Computed values

Crystal	Space group	Case	Functional	Remark	Result
bare Ru(0001)	-	reaction [C6H17N2Si]* + Hf(MeCp)2Me(OMe) → Me* + [C6H17N2Si]Hf(MeCp)2(OMe)* (Hf(MeCp)2Me(OMe) = methoxo(methyl)bis(methylcyclopentadienyl)hafnium) at a full inhibitor layer of bis(dimethylamino)dimethylsilane (bound by SiMe2(NMe2)2 → SiC6H17N2* + ½ H2; 1.9 per nm²), 1.57 nm² cell	r2SCAN+rVV10	not checked against measurements	energy of the adsorbed products relative to the separated reactants 0.40 eV
the gas-phase dissociative electron attachment e⁻ + P(SH)2 → P(SH) + SH⁻	-	-	r2SCAN-D4//ωB97X-D3(BJ)	not checked against measurements; a ground state's spin is unsure	minimum energy thermochemically required for the reaction at 0 K 0.54 eV
wz-BeO with a cation-site Zn concentration of 16.7%	-	stress-free, one quasi-random Be40Zn8O48 cell	GGA-PBEsol	not checked against measurements	ε_⊥^S (static, E ⊥ c) 7.64; c-axis static dielectric constant, strain-clamped 8.55; ion-clamped dielectric constant perpendicular to c 3.35; ion-clamped dielectric constant parallel to c 3.43
polar orthorhombic (Pca21) ZrO2 with Te on 6.25% of the cation sites	-	stress-free, one quasi-random Zr30Te2O64 cell	r²SCAN	-	tr(ε^S)/3 (static, relative) 26.5; ε_aa(0) at fixed strain, a being the long axis 23.6; κ along b (static, fixed strain) 28.8; clamped static relative permittivity along the polar axis c 27.0
Cl loss from Si2Cl6* to give SiCl2SiCl3* and Cl* on the Si-terminated (112) facet of tetragonal-phase MoSi2 already carrying 9.7 O adatoms per nm²	-	1.24 nm² cell	optB88-vdW//rev-vdW-DF2	not checked against measurements; the surface itself rearranges; the layer rearranges into a lower form than its reference; the layer has a lower arrangement that the search missed; the search may have missed a lower arrangement of the layer; may include a further rebuilding of the surface	surface reaction energy ΔE, each adsorbate in its own cell -1.24 eV
amorphous In-Ga-Zn oxide (In:Ga:Zn = 3:1:2)	-	metal atom (of those within 4 Å) whose 1s level changes most at interstitial H (charge +1)	HSE06 ΔSCF on r2SCAN geometries	not checked against measurements; a learned potential made the glass; without the cell's charged background, about 0.2 eV higher per unit of positive charge; some sites include a lasting rearrangement of the glass	Zn 2p XPS binding-energy shift from the element's average in the defect-free film (mean over 6 Zn-occupied sites) 0.17 eV; ΔE_B(Zn 2p) relative to the Zn average in the defect-free film (minimum of 6 Zn sites) -0.52 eV; Zn 2p BE shift vs. the defect-free film's Zn mean (highest of 6 sites occupied by Zn) 0.49 eV
zinc-blende GeSi	F-43m	Nb on Ge's site	HSE06	less sure for a partly filled d or f shell; a charge may not be stable	(+/0) donor level above the valence band 0.14 eV; donor ionization energy (+/0) 0.95 eV; acceptor ionization energy (0/-) 0.37 eV; (0/-) acceptor level below the conduction band 0.73 eV
clean W(110) surface	-	W atom (in F5W; bonded to 5 F, and to 2 W of the surface) of the adsorbed product of the step WF6 → WF5* + F*, coverage 0.88 per nm²	r2SCAN ΔSCF on r2SCAN+rVV10 geometries	its lab check passed, but had no case like this; the product may have lower forms; less sure for a transition metal in a compound	E_B(W 4f7/2) (E_F = 0, calibrated to one experimental line) 32.80 eV; W 4f7/2 binding energy shift relative to the substrate peak 1.40 eV; W 4f7/2 BE shift from the substrate line (initial-state part only) 1.85 eV; W 4f7/2 core-level shift from the substrate line (final-state part only) -0.45 eV
intermediate in the aqueous cleavage of the Si-C bond of Si(CH2SiH3)(OH)2-CH2SiH3 (a cluster model of SiC or SiCO) by acid hydrolysis with H3O⁺	-	3 further explicit waters, etchant at 1 mol/L, direct path with no adduct; at this point: with the bond whole	ωB97M-V/SMD//B3LYP-D4	-	Wiberg bond index of the Si–C bond to the leaving group 0.20; partial charge on the central Si from IAO population analysis 1.82 e; q_IAO(leaving C) -0.94 e
c-boron nitride	-	carbon at the boron position (C_{B}), charge -1, C relaxed off the site, no free-carrier scattering, 1e20 defects/cm³	HSE06 (partly with r2SCAN force constants) + T-matrix and Boltzmann transport	the same calculation in r2SCAN missed its lab check on dopants that give free carriers; the defect's scattering is probably a little low	κ_ph at T = 200 K 994 W/m-K; κ_ph at T = 400 K 386 W/m-K; κ_ph at T = 600 K 302 W/m-K
vapor-phase conversion of AlCl3 to Al(N(CH3)2)Cl2 by protonolysis with HN(CH3)2 (byproduct HCl)	-	-	PW6B95-D3(BJ)//ωB97X-D3(BJ)	-	Δ_rH(298 K) 51.6 kJ mol⁻¹
rock-salt SnP	Fm-3m	-	PBEsol + Boltzmann transport	the same calculation in r2SCAN missed its lab check	resistivity due to electron-phonon scattering at 295 K 6.90 μΩ-cm; resistivity due to electron-phonon scattering at 373 K 8.97 μΩ-cm; resistivity due to electron-phonon scattering at 673 K 16.8 μΩ-cm
orthorhombic Lu3Ni2Ge3	#63	r2SCAN structure, axes a < b < c	r2SCAN + Boltzmann transport with a constant mean free path	this method missed its lab check; so anisotropic that a polycrystal's value can lie far from the mean	single-band carrier concentration at 295 K from the absolute value of the mean R_H 1.25 ×10²² cm⁻³; μ_H/λ at 295 K (mean free path λ in nm) 1.72 cm²/(V s)
amorphous Al2O3 surface with an OH density of 7.2 nm⁻²	-	reaction O-H* + GaMe3 → O-GaMe2* + CH4 (GaMe3 = trimethylgallium) at a full inhibitor layer of aniline (bound by aniline + OH* → C6H6N* + H2O; 4.5 per nm²), less one molecule per cell,, 1.11 nm² cell, gas at 10 Pa	transition-state theory on HSE06-D3(BJ)//r2SCAN+rVV10	not checked against measurements; a higher saddle may lie on the way; one patch of a glass that a learned potential made; the slab has a lower form; with estimated vibrations	log10 of the net rate per site in s⁻¹ at 150 °C, for this reaction in the absence of competing ones -8.3; log10 of the net rate per site in s⁻¹ at 250 °C, for this reaction in the absence of competing ones -7.4; log10 of the net rate per site in s⁻¹ at 350 °C, for this reaction in the absence of competing ones -6.7
the gas-phase reaction V(NMe2)4 + NH3 → V(NH2)(NMe2)3 + HNMe2	-	-	PBE0-D3(BJ)	not checked against measurements	ΔH_rxn at 298 K 18.8 kJ mol⁻¹; reaction entropy change at 298 K, 1 bar 37 J/(mol K)
substitutional fluorine impurity (F_O) in amorphous InGaZnO4	-	at an O site originally bonded to Ga at 1.86 Å, Ga at 1.90 Å, Zn at 2.06 Å, In at 2.29 Å, Fermi level at the conduction band minimum, against ½F2 and ½O2	r²SCAN	a learned potential made the glass; not checked against measurements; one site in one model; the ion has left its site, so it's more like an interstitial near a neutral vacancy	defect formation energy E^f[X^q] for q = -1 0.98 eV
an isolated pair of neutral Zn and Au atoms	-	lowest electronic state found, classical scattering by the repulsive part of the potential, Au striking Zn at rest, by laboratory energy	scalar-relativistic r2SCAN	not checked against measurements	S_n at 401 eV 698 eV Å²; S_n at 1204 eV 1350 eV Å²; S_n at 4013 eV 2530 eV Å²; S_n at 12038 eV 4270 eV Å²
an isolated pair of neutral Cl and Xe atoms	-	lowest electronic state found, relative to the separate atoms	scalar-relativistic Hartree-Fock	not checked against measurements	interaction energy at a separation of 0.6 Å 979.8 eV; interaction energy at a separation of 0.7 Å 594.8 eV; interaction energy at a separation of 0.8 Å 383.6 eV; interaction energy at a separation of 0.9 Å 260.3 eV; interaction energy at a separation of 1 Å 180.6 eV; interaction energy at a separation of 1.1 Å 126.5 eV
aqueous cleavage of the Si-C bond of Si(OH)3-CH=CH2 (a cluster model of a low-k film, as made or after a plasma) by acid hydrolysis with H3O⁺	-	3 further explicit waters, etchant at 1 mol/L, direct path with no adduct	DLPNO-CCSD(T)/CBS//B3LYP-D4 plus ωB97M-V/SMD solvation	this method missed its lab check; probably too high, as the hydronium must stay beside the bond	activation free energy at 25 °C (largest rise from the reactants or any earlier minimum) 148.7 kJ mol⁻¹; log10 of the per-bond transition state theory rate in s⁻¹ at 25 °C in 1 M etchant -13.3
Si-O cleavage by aqueous HO2⁻ (O-O bond preserved) in a Si(OH)F2-OSiH3 cluster representing SiO2	-	3 further explicit waters, etchant at 1 mol/L, an alternative to the lowest path found, associative path	ωB97M-V/SMD//B3LYP-D4	this method missed its lab check	activation free energy at 25 °C (largest rise from the reactants or any earlier minimum) 85.8 kJ mol⁻¹
aqueous [PdCl2(OH)(H2O)]⁻ ion	-	square planar, singlet	B3LYP-D4/C-PCM with no outer waters	-	shortest Pd–Cl bond length 2.345 Å; greatest distance from Pd to a bonded Cl atom 2.359 Å; Pd–O distance to the hydroxido ligand 1.974 Å; length of the Pd–O(aqua) bond 2.122 Å
reaction 3 Rh(acac)3(g) + 4 SiH3N(CH3)2(g) → Rh3Si4(s) + 4 CH3NCH2(g) + 9 CH3CCH(g) + 63/8 CH2CO(g) + 9/4 CO2(g) + 8 H2(g) + 45/8 H2O(g)	-	acac: acetylacetonate	optB88-vdW//rev-vdW-DF2	this method missed its lab check, putting depositions too far uphill	reaction energy (electronic) 29.37 eV; reaction Gibbs energy at 200 °C with all gaseous species at partial pressures of 1 bar 4.05 eV; reaction Gibbs energy at 300 °C with all gaseous species at partial pressures of 1 bar -0.59 eV; reaction Gibbs energy at 400 °C with all gaseous species at partial pressures of 1 bar -5.20 eV
clean Cu(111) surface	-	C atom (bonded to H, C and N; 4.3 Å above the adsorbate-free surface's top heavy atom) of intact adsorbed imidazole, coverage 1.14 per nm²	PBEsol ΔSCF on r2SCAN+rVV10 geometries	its lab check passed, but had no case like this; the hole is probably overscreened in this small cell; a charge-transfer final state, so the main line may lie higher	E_B(C 1s) (E_F = 0, calibrated to one experimental line) 286.23 eV
GaN (P63mc) with Be on 1.39% of the Ga sites (6.1×10²⁰ cm⁻³)	-	periodic array of neutral dopants, at the undoped r2SCAN lattice, no spin-orbit coupling	TASK on r2SCAN geometries	not checked against measurements	VBM shift upon doping, with host-core alignment 0.053 eV; spectral weight retained by the valence band edge 93 %; Be share of the VB edge 0.3 %; CBM shift upon doping, with host-core alignment 0.042 eV; spectral weight retained by the conduction band edge 100 %; proportion of the CBM wavefunction residing on Be 0.2 %
polar orthorhombic (Pca21) ZrO2 with Ga on 6.25% of the cation sites and Nb on 6.25% of the cation sites	-	stress-free, one quasi-random Zr28Ga2Nb2O64 cell	r2SCAN+rVV10	not checked against measurements	VRH bulk modulus 191 GPa; shear modulus (Voigt–Reuss–Hill average) 99 GPa
a-Al2SiO5	-	reaction Al-O + H2O → Al-OH + H-O of one molecule with one Al-O bond, at one 1.81 Å bond picked as typical, with the attacked Al bonded to 4 O, and the leaving O to 3 Al at angles of 110° and 115° to the bond	transition-state theory on r2SCAN+rVV10	not checked against measurements; a learned potential made the glass; other bonds change too; the search is unsure in glasses with a metal; the attacked bond doesn't fully break; no tunnelling or back reaction	log10 per-bond rate (s⁻¹, equilibrated with 1 bar of gas, 400 °C) -7.8; log10 per-bond rate (s⁻¹, equilibrated with 1 bar of gas, 900 °C) -2.5
SiH3SiH2 adsorbed on Ni-terminated δ-Ni2Si(100) (axes b < a < c)	-	-	RPBE//rev-vdW-DF2	the same calculation in rev-vdW-DF2 missed its lab check; a bond is so stretched that an adsorbate may be little more than its pieces	reaction energy of formation from gaseous SiH4 and gaseous H2 -1.85 eV
Si(100)-2×1 surface saturated with H–Si–Si–NH2 dimers, all oriented the same way within a row	-	C atom (in C9H24HfN3; bonded to 2 H, N and C; one of 3 alike) of the adsorbed product of the step N-H* + Hf(NEtMe)4 → N-Hf(NEtMe)3* + HNEtMe, coverage 0.85 per nm²	PBEsol ΔSCF on r2SCAN+rVV10 geometries	not checked against measurements; the product may have lower forms	C 1s core-level shift with respect to C bound to 2 H, N and C in gaseous TEMAH -1.33 eV
GaN(0001), with NH2 on three in four of the top Ga atoms and NH3 on the rest, after replacing 1.0 NH2 per nm² by F	-	reaction NH2(surface) + HF(g) → F(surface) + NH3(g), 1.05 nm² cell	r2SCAN+rVV10	not checked against measurements; the polar slab has an unscreened field	ΔE_r averaged over coverage from 0 to this value -1.29 eV
GaP	F-43m	Ge on Ga's site at the intrinsic stacking fault on (111), charge +1	HSE06 on r2SCAN geometries (VASP)	not checked against measurements; uncertain by about 0.005 eV from the potential step across the fault	dopant segregation energy at the site closest to the fault plane, taken from the side of the polar fault with the lower dopant energy, negative values meaning segregation is favored 0.002 eV; dopant segregation energy at the most favorable site near the fault, taken from the side of the polar fault with the lower dopant energy, negative values meaning segregation is favored -0.005 eV
amorphous SiO2 surface with an OH density of 4.1 nm⁻²	-	reaction [CHO2]* + Hf(NMe2)4 → NMe2* + [CHO2]Hf(NMe2)3 (Hf(NMe2)4 = tetrakis(dimethylamido)hafnium) at a full inhibitor layer of HCOOH (bound by HCOOH + OH* → CHO2* + H2O; 4.1 per nm²), 1.45 nm² cell, gas at 10 Pa	transition-state theory on ωB97M-V//r2SCAN+rVV10	not checked against measurements; an unconfirmed saddle; one patch of a glass that a learned potential made; the slab has a lower form; with estimated vibrations	log10 of the rate constant from the adsorbed state in s⁻¹ at 250 °C 2.1
4H-silicon carbide	-	tungsten interstitial (W_{i}), in its lowest form at each charge	r²SCAN	not checked against measurements	minimum principal component of the elastic dipole tensor, charge state +2, Fermi level at the valence band maximum (positive for expansion) 18.5 eV; middle eigenvalue of the elastic dipole tensor, charge state +2, E_F at the valence band maximum (positive for lattice expansion) 25.4 eV; most positive principal value of the elastic dipole tensor for charge state +2, Fermi level pinned at the VBM (positive for an expansive defect) 25.4 eV